the Lu-Pt compound Lu2Pt (Pnma) was studied in r²SCAN, where its (ρλ)_max (worst transport axis) equals 41.4 ×10⁻¹⁶ Ω m².

Within r²SCAN, the Mg-Ag-Ga compound Mg2Ag5Ga5 (C2/m) is found to have a (ρλ)_max (worst transport axis) of 12.6 ×10⁻¹⁶ Ω m².

Within r²SCAN, 9R-BaRhO3 is found to have a (ρλ)_max (worst transport axis) of 121 ×10⁻¹⁶ Ω m² and a spin polarization of the current of -100 %.

AgSn2Sb2 (silver tin antimonide) (C2/m) was studied in r2SCAN+rVV10, where its (ρλ)_max (worst transport axis) equals 21.9 ×10⁻¹⁶ Ω m².

Within r²SCAN, the V-Cr-Co compound V4Cr3Co (Pmmm) is found to have a (ρλ)_max (worst transport axis) of 14.9 ×10⁻¹⁶ Ω m² and a spin polarization of the current of -23 %.

Within r²SCAN, the Zn-Ga-Al compound ZnGa2Al9 (P4/mmm) is found to have a (ρλ)_max (worst transport axis) of 6.73 ×10⁻¹⁶ Ω m².

the Mo-Ga-Al compound Mo2Ga4Al3 (C2/m) was studied in r²SCAN, where its (ρλ)_max (worst transport axis) equals 27.7 ×10⁻¹⁶ Ω m².

Sc4Pd2CuAg (R-3m) was studied in r²SCAN, where its (ρλ)_max (worst transport axis) equals 9.61 ×10⁻¹⁶ Ω m².